First-principles data

rutile-type ruthenia(100) slab, 8.9 Å thick film / PBEsol / surface formation energy: 1.65 J/m2
NiRh4Zn(010) slab (C2/m), 3.9 Å thick film / BLYP+SOC (remark: doubtful: it includes the strain energy of another functional's geometry) / surface formation energy: 1.57 J/m2